Computed values

ωB97M-V/SMD//B3LYP-D4 predicts that the intermediate in the aqueous cleavage of the Si-N bond of Si(OH)3-NHSiH3 (a cluster model of silicon nitride) by acid hydrolysis with H3O⁺ (no further explicit waters, etchant at 1 mol/L, associative path; at this point: adduct) has a WBI(Si–N_leaving) of 0.49, an IAO charge on the central Si atom of 1.89 e and a partial charge on the leaving nitrogen from intrinsic atomic orbital analysis of -0.94 e.
LC-ωPBE-D3(BJ)/SMD//B3LYP-D4 gives the aqueous reaction H2O2 + H8O6Si4 (SMILES O[Si]1(O)O[SiH2]O[SiH2]O[SiH2]O1) → Si(OH)2(OOH)(OSiH2OSiH2OSiH2OH) (undissociated molecules at 1 mol/L in pure water, no explicit solvent) (remark: checked against only a few measurements) a ΔG at 25 °C of 54.9 kJ mol⁻¹.
r2SCAN + Kubo-Greenwood on PBEsol geometries gives randomly distributed substitutional Ti on Al sites in Al2Cu (#140) (6.2 per 100 lattice sites, or 9% of the Al sites, atoms at rest, averaged over directions) an electrical resistivity in the T → 0 limit of 64.3 uOhm cm and a residual resistivity per unit defect concentration of 10 μΩ cm per % of sites.
LAK on r2SCAN geometries predicts that an O atom (bonded to 2 In and 2 Zn; 2.93 Å from the defect) at an O vacancy (charge +2; the missing O was bonded to 2 In and 1 Zn; nearest metals Zn at 2.2 Å, In at 2.3 Å, In at 2.4 Å, Zn at 2.7 Å and In at 3.0 Å) in amorphous In-Ga-Zn-O (In:Ga:Zn = 3:1:2) (remark: such values missed their lab check; a learned potential made the glass; includes a lasting rearrangement of the glass) has a ¹⁷O quadrupolar coupling constant C_Q of 2.17 MHz.
r2SCAN+rVV10 gives Sc-substituted polar orthorhombic HfO2 with Sc on 6.25% of cation sites and 1.56% of the O sites vacant to compensate it (clamped to the polar phase's (111) plane at +1% biaxial strain, in its own lowest orientation, one quasi-random Hf30Sc2O63 cell) an average Bader charge per Sc atom of 2.12 e, an average Bader charge per Hf atom of 2.73 e and an average Bader charge per O atom of -1.37 e.
LAK on r2SCAN geometries gives an In atom (bonded to 5 O; 3.43 Å from the defect) at an O vacancy (charge 0; the missing O was bonded to 4 In; nearest metals In at 2.0 Å, In at 2.2 Å, In at 2.5 Å, In at 2.5 Å and In at 3.4 Å) in amorphous In2O3 (remark: such values missed their lab check, which had only other elements; a learned potential made the glass; it may ionize in a larger cell) a C_Q (e²qQ/h) of ¹¹⁵In of 259 MHz.
RPBE//rev-vdW-DF2 gives the reaction Ru(Me-amd)2(CO)2* → Ru(CH3NC(CH3)NCH2)(Me-amd)(CO)2* + H* on Al-terminated RuAl(100) precovered with 1.9 CH3CH(CH2)CH3 per nm² (1.61 nm² cell, Me-amd: N,N'-dimethylacetamidinate) (remark: it binds differently on the clean surface) a ΔETS relative to the clean surface (gas-phase reference for both) of 0.04 eV.
TASK gives a W vacancy near the interface of amorphous HfO2 on monolayer WSe2 (3.2 Å into the monolayer WSe2 from interface 2, at a site bonded to 6 Se) (remark: one site in one model; the carrier is trapped on other atoms nearby; the same calculation in HSE06 missed its lab check) an effective electron correlation energy, U_eff, of the defect in charge state 0 of 0.44 eV.
LAK on r2SCAN geometries gives an In atom (bonded to 6 O; 3.97 Å from the defect) at an O vacancy (charge 0; the missing O was bonded to 2 In and 1 Ga; nearest metals In at 1.9 Å, In at 2.1 Å, Ga at 2.1 Å, In at 3.4 Å and In at 3.5 Å) in a-In-Ga-O (cation ratio In:Ga = 3:1) (remark: such values missed their lab check, which had only other elements; a learned potential made the glass; it may ionize in a larger cell) a C_Q (e²qQ/h) of ¹¹⁵In of 147 MHz.
r2SCAN+rVV10 gives single Re atom on free-standing ML 1T-PtSe2 with a top-bottom Se vacancy pair at the shortest possible separation (at the transition state for passing through) a normal distance to the central plane of the 2D layer of 1.23 Å, a Bader charge of Re of 0.83 e, a μ_Re (Hirshfeld) of 2.62 μB, a total magnetisation of 3 μB, a nearest-neighbor Re–Pt distance of 2.45 Å and a nearest-neighbor Re–Se distance of 2.63 Å.
r2SCAN molecular dynamics gives the recoil ejection of H from the surface of initially clean W(110) with 10.6 H atoms added per nm² (kick along the outward normal to the H atom, which has 3 H-W bonds to the surface and is outermost, 0.85 nm² cell at 0 K, one trajectory after a recoil of 3.454 eV) a maximum attractive force on the departing H atom of 2.11 eV/Å, a displacement of H along the outward surface normal at the maximum restoring force of 0.98 Å, an ejection angle from the surface normal as the H clears the surface of 39 degrees, a kinetic energy of the outgoing hydrogen atom transverse to the surface normal as it comes free of 0.11 eV, a slab kinetic energy as the H atom clears the surface of 0.01 eV and a largest displacement of any substrate atom when the hydrogen atom breaks free of the surface of 0.04 Å.
PBEsol on r2SCAN+rVV10 geometries gives an isolated slab with 6 metal-atom layers built from bulk ferroelectric Pca21 Hf0.5Zr0.5O2 in the (111) orientation (polar axis c, Hf and Zr in alternate planes, 1×2 cell, with 2 × (OH⁻ added on the positive face and H⁺ added on the negative face), doped with 2 La for Hf and 1 O vacancy per 91 Å² cell, dopants in the middle layers) (remark: not checked against measurements) a La solution energy with hexagonal La2O3 as reactant and monoclinic HfO2 as product of 0.657 eV per La.
DD-PBE0 on HSE06 geometries predicts that Mn at the Zr position (Mn_Zr) in monoclinic ZrO2 (#14) (charge 0, spin 3/2, about C1 symmetry, nucleus: Mn with 6 O at 1.84 to 2.16 Å, part of the defect and with the most spin) has a site spin magnetisation (Voronoi-cell integration) of 3.034 electrons.
RPBE gives a single Mn atom adsorbed at an A-type, square-microfaceted step of Ru(0001) (remark: the same calculation in r2SCAN+rVV10 missed its lab check on metal adatoms) an adsorption energy at the base of the step, with respect to an isolated atom (negative means binding) of -3.758 eV.
HSE06 ΔSCF on r2SCAN+rVV10 geometries gives a surface O atom (bonded to H and Zn, and to Sn of the adsorbate; donating an H bond to O; 0.6 Å above the adsorbate-free surface's top heavy atom) beside the adsorbed product of the step O-H* + SnMe(NMe2)3 → O-SnMe(NMe2)2* + HNMe2 on hydroxylated wurtzite ZnO(0001) surface with 5.6 OH per nm² in bridge sites (coverage 0.92 per nm²) (remark: its lab check passed, but had no case like this; the slab has an unscreened polarization field; the slab's own field lowers the top's lines by roughly 0.2 eV against the substrate's; the product may have lower forms) an O 1s binding energy (referenced to the vacuum level of the adsorbate-free surface, calibrated to one measured line) of 534.38 eV and an O 1s binding energy shift relative to the substrate peak of 1.27 eV.
DD-PBE0 on HSE06 geometries predicts that Hg at the Ga position (Hg_Ga) in wurtzite GaN (#186) (charge +1, spin 1, about Cs symmetry, nucleus: N with 3 Ga at 1.95 to 1.96 Å and 1 Hg at 2.29 Å, with the most spin, mean of 2 alike) has an isotropic ¹⁴N hfcc of 8.90 MHz, a dipolar hyperfine coupling T of ¹⁴N (A∥ = A_iso + 2T) of 12.1 MHz, an e²Qq/h (¹⁴N) of 3.77 MHz and a site spin magnetisation (Voronoi-cell integration) of 0.512 electrons.
LAK on r2SCAN geometries predicts that an O atom (bonded to 2 In, 1 Ga and 1 Zn; to 2 In and 1 Ga without the defect; 3.28 Å from the defect) at an O vacancy (charge 0; the missing O was bonded to 2 In, 1 Ga and 1 Zn; nearest metals Zn at 1.5 Å, Ga at 1.7 Å, In at 2.2 Å, In at 2.7 Å and In at 3.2 Å) in amorphous In-Ga-Zn-O (In:Ga:Zn = 3:2:1) (remark: such values missed their lab check; a learned potential made the glass) has a ¹⁷O quadrupolar coupling constant C_Q of 3.48 MHz.
r²SCAN predicts that an O atom (neighbours Zn at 1.97 Å (which has 3 O), Ga at 1.97 Å (5 O), Zn at 2.03 Å (4 O), In at 2.19 Å (6 O); 2.66 Å from the defect) at an O vacancy with one H 3.4 Å away (charge -1; as H on metal; the missing O was bonded to 1 Ga and 2 Zn; the metals nearest to the vacant site are Zn at 1.6 Å, Zn at 1.7 Å, Zn at 2.1 Å, Zn at 2.2 Å and Zn at 3.3 Å) in amorphous In-Ga-Zn-O (In:Ga:Zn = 1:1:4) (remark: not checked against measurements; a learned potential made the glass; it may ionize in a larger cell; metals trap two of the electrons, and in HSE06 such forms are almost never as stable as charge +1; includes a lasting rearrangement of the glass; without the cell's charged background, about 0.2 eV higher per unit of positive charge; with the core hole its sign may differ) has an initial-state contribution to the O 1s binding energy shift from the average over O atoms in the defect-free film of 0.08 eV and an initial-state contribution to the O 1s binding energy shift, referenced to the same atom with no defect present of 0.41 eV.
transition-state theory on HSE06-D3(BJ)//r2SCAN+rVV10 with a ωB97M-V cluster correction gives the etch step (*Ge)2(*GeH)Ge(OCH3) + H2O(g) → (*Ge)2Ge(OCH3)(OH) + *GeH2 (H2O breaking the Ge-Ge dimer bond) on H/Ge(100)-(2×1) with H-Ge-Ge-H dimers (1.28 nm² cell) (remark: r2SCAN+rVV10 missed its lab check on barriers) a log10 of the reaction rate per free site in s⁻¹ from the gas phase at 1 Torr and 25 °C of -14.5, a log10 of the reaction rate per free site in s⁻¹ from the gas phase at 1 Torr and 250 °C of -7.1, a log10 of the reaction rate per free site in s⁻¹ from the gas phase at 1 Torr and 600 °C of -3.0, a log₁₀ of the surface reaction rate constant k (s⁻¹) from the adsorbed state at 25 °C of -10.7, a log₁₀ of the surface reaction rate constant k (s⁻¹) from the adsorbed state at 250 °C of -0.9 and a log₁₀ of the surface reaction rate constant k (s⁻¹) from the adsorbed state at 600 °C of 4.3.
B3LYP-D4/C-PCM gives the second transition state in the aqueous cleavage of the Ti-N bond of Ti(OH)3-NHTi(OH)3 (a cluster model of the oxidised surface of a nitride of Ti) by H2O2 (keeping its O-O bond) (3 further explicit waters, etchant at 1 mol/L, a path on which the metal first binds the new group; at this point: H transfer) a magnitude of the imaginary frequency ν‡ of 327 cm-1.
HSE06 on r2SCAN geometries gives a Zn atom (bonded to 4 O; 2.77 Å from the defect) at an O vacancy holding one H (charge -1; as H on metal; the missing O was bonded to 1 Ga and 3 Zn; nearest metals Zn at 1.7 Å, Ga at 1.9 Å, Zn at 1.9 Å, Zn at 2.0 Å and Zn at 3.5 Å) in a-Ga-Zn-O (cation ratio Ga:Zn = 1:2) (remark: such values missed their lab check; a learned potential made the glass; it may ionize in a larger cell; metals trap two of the electrons, and in HSE06 such forms are almost never as stable as charge +1) a ⁶⁷Zn quadrupolar coupling constant C_Q of 14.0 MHz.
transition-state theory with Eckart tunneling on r2SCAN-D4//ωB97X-D3(BJ) gives the gas-phase protolysis Pt(MeCp)(CH3)3 + H2O2 → Pt(MeCp)(CH3)2(OOH) + CH4 (remark: the same calculation in ωB97M-V missed its lab check on rates) a log10 k_HPL at 400 °C (k in cm³/molecule/s) of -24.0.
B3LYP-D4/C-PCM gives the reaction of H3O⁺(aq) with the GeO2 model cluster Ge(OH)3-OGe(OH)3 that hydrolyzes the Ge–O bond (2 further explicit waters, etchant at 1 mol/L, associative path) (remark: this method missed its lab check; probably too high, as the hydronium must stay beside the bond) a rise in G at 25 °C evaluated between the same two points as the ωB97M-V barrier of 39.4 kJ mol⁻¹.
r2SCAN+rVV10 predicts that the nonpolar Pbcn phase of ZrO2 with 6.25% cation-site Y and 3.12% anion-site Cl substitution (stress-free, one quasi-random Zr30Y2O62Cl2 cell) has a cell volume normalized per cation site of 37.65 Å^3.